At the PET-OMat-S+D3(BJ) (machine-learned potential) level, CuK5Sb2 [#166] shows a mean phonon thermal conductivity κph at a temperature of 300 K of 0.647 W m-1 K-1, a κL perpendicular to c at 300 K of 0.644 W m-1 K-1, a lattice thermal conductivity parallel to c (300 K) of 0.655 W m-1 K-1 and an isotopically pure lattice thermal conductivity κ_pure at 300 K, averaged over x, y and z of 0.648 W m-1 K-1.